Simulation summary

rev-vdW-DF2 gives solid Zr(C13H19)(C7H7) (C13H19 has SMILES C=C(C)[CH-]C1=CCC2CC1C2(C)C, C7H7 has SMILES C1=CC=C[CH-]C=C1) (molecular crystal, P212121, Z = 4 (primitive cell)) a density of 1.447 g/cm³, a shortest lattice constant of 7.998 Å, a middle lattice constant of 11.028 Å and a longest lattice constant of 18.612 Å. RPBE//rev-vdW-DF2 predicts that C2H6(ads) → C2H5(ads) + H(ads) on hexagonal MoSi2(10-11) (Si termination) (remark: not checked against measurements) has a reaction energy (each species adsorbed separately) of -0.04 eV. RPBE predicts that Al self-diffusion along the Σ7 (321)[-111] symmetric tilt grain boundary in fcc Al (remark: the same calculation in r2SCAN missed its lab check) has a formation energy of the Al vacancy of 0.33 eV and a formation energy of the Al self-interstitial of 0.33 eV. rev-vdW-DF2 predicts that single Cd atom on S-deficient freestanding monolayer 1H-TaS2, one S atom removed from the top surface (at its adsorption site for approach from above) has a Bader charge of Cd of 0.29 e, a Hirshfeld moment of Cd of 0.00 μB, a net spin moment of 0 μB and a shortest Cd-Ta distance of 3.04 Å. r2SCAN ΔSCF on r2SCAN+rVV10 geometries predicts that a surface O atom (bonded to Si, and to Hf of the adsorbate; 0.3 Å below the adsorbate-free surface's top heavy atom) beside the adsorbed product of the step O-H* + Hf(OMe)4 → O-Hf(OMe)3* + MeOH on hydroxylated α-cristobalite SiO2(101) (single silanols, 4.9 OH/nm²) (areal coverage of 0.61 per square nanometer) (remark: its lab check passed, but had no case like this; the product may have lower forms) has a core-level O 1s binding energy (from the vacuum level of the adsorbate-free surface, calibrated to one measured line) of 536.93 eV, a core-level O 1s binding-energy shift (relative to the substrate's own line) of -1.04 eV, an initial-state part of the O 1s shift (relative to the substrate's own line) of -0.48 eV and a final-state (screening) part of the O 1s shift (relative to the substrate's own line) of -0.56 eV. LDA on r2SCAN+rVV10 geometries gives a free-standing (011) film of 8 cation layers cut from polar orthorhombic (Pca21) Hf0.5Zr0.5O2 (polar axis c, Hf and Zr in alternate planes, with 2 × (F⁻ added on the positive face and O replaced by F on the negative face) per 37 Å² cell, faces named by its polarization as cut) (remark: not checked against measurements; the film left that phase as it relaxed, and what it became depends on the search) an excess energy per surface area (mean of both faces, relative to the crystal and free HF and H2O at 0 K) of 0.680 J/m², an energy relative to the bulk monoclinic (P21/c) phase and free HF and H2O at 0 K of 242.0 meV per cation and a vacuum level at the polarization's positive face minus that at its negative face of 0.00 eV. transition-state theory on HSE06-D3(BJ)//r2SCAN+rVV10 gives the reaction O-H* + O-Zr(NMe2)3* → (O)2Zr(NMe2)2* + HNMe2 (later ligand exchange; following O-H* + Zr(NMe2)4 → O-Zr(NMe2)3* + HNMe2; the grafted Zr is bonded to one O and two OH of the surface) on (0001)-oriented α-Al2O3 with a hydroxylated surface, 15.3 bridge-bonded OH per nm² (periodic surface cell, 1.37 nm²) (remark: r2SCAN+rVV10 missed its lab check on barriers; the products lie above the transition state) a log10 of the rate constant of crossing the barrier in s⁻¹ (100 °C) of 11.8, a log10 of the rate constant of crossing the barrier in s⁻¹ (200 °C) of 12.0, a log10 of the rate constant of crossing the barrier in s⁻¹ (300 °C) of 12.1 and a log10 of the rate constant of crossing the barrier in s⁻¹ (400 °C) of 12.2. r2SCAN predicts that an O atom (bonded to 2 In and 1 Zn at 1.93 to 2.08 Å) in amorphous In-Ga-Zn oxide (In:Ga:Zn = 2:2:1) (defect-free, quenched sample 2) (remark: such values missed their lab check; a learned potential made the glass) has a quadrupole coupling C_Q of ¹⁷O of 6.17 MHz and a field-gradient asymmetry η of 0.27. LC-ωPBE-D3(BJ)/SMD//B3LYP-D4 gives the aqueous cleavage of the Sc-N bond of Sc(OH)2(H2O)-NHSc(OH)2(H2O) (a cluster model of ScN) by H2O2 (keeping its O-O bond) (3 extra explicit H2O, [etchant] = 1 M, incoming ligand coordinates to the metal first) (remark: this method missed its lab check; includes the metal's uptake of water; the metal may hold too few waters; forms with a further bridge, which can be much lower, were left out) a Gibbs energy of the reactant complex relative to the separated reactants (25 °C) of -41.2 kJ/mol, a Gibbs energy of the first transition state relative to the separated reactants (Sc-O forms, 25 °C) of -35.9 kJ/mol, a Gibbs energy of the first intermediate relative to the separated reactants (with the bond whole and a new group other than water on the metal, 25 °C) of -52.7 kJ/mol, a Gibbs energy of the second transition state relative to the separated reactants (H transfer, 25 °C) of -50.7 kJ/mol, a Gibbs energy of the second intermediate relative to the separated reactants (with the bond whole and a new group other than water on the metal, 25 °C) of -63.0 kJ/mol and a Gibbs energy of the third transition state relative to the separated reactants (Sc-N breaks and H transfer, 25 °C) of -5.0 kJ/mol. scalar-relativistic r2SCAN gives a two-atom system of uncharged H and Ge in free space (unrestricted formalism, lowest electronic state obtained) an expectation value of S² (0.6 Å apart) of 3.75, an expectation value of S² (0.7 Å apart) of 0.76, an expectation value of S² (0.8 Å apart) of 0.76, an expectation value of S² (0.9 Å apart) of 0.76, an expectation value of S² (1 Å apart) of 0.76 and an expectation value of S² (1.1 Å apart) of 0.76. DD-PBE0 on r2SCAN geometries predicts that Y interstitial in hydrogenated amorphous silicon carbonitride (a-SiCN:H, 39 at.% H) (E_F = (E_VBM + E_CBM)/2) (remark: not checked against measurements; the glass is a bond-switching model) has a most stable charge state of 1 e. HSE06//r2SCAN+rVV10 gives initially clean anatase TiO2(101) after adsorption of 1.7 HBr/nm² (1.16 nm^2 surface supercell) a shift of the vacuum level from the unmodified surface (against the potential deep in the slab) of 0.62 eV.